Compound	Space group	Theory	Remark	Result
Li12BiNb3O16	R3m	r²SCAN	-	E_form -2.4 eV atom⁻¹
CeCo2P2	P4/nmm	r²SCAN	the magnetic order is undecided	maximum on-site magnetic moment 0.98 μB; volume magnetization μ0M 0.00 T; absolute DOS spin polarization at EF 0.00 %; magnetic energy difference ΔE = E_other − EFM (lowest-energy other order) -2 meV per magnetic atom